compound  space group  system  functional  mean bond length at the Te site for 4-fold coordination [Å]  mean bond length at the Se site for 4-fold coordination [Å]
Fe2S2SeTe  Pm, #6  (1,1) superlattice  DFT-PBEsol  2.463  2.411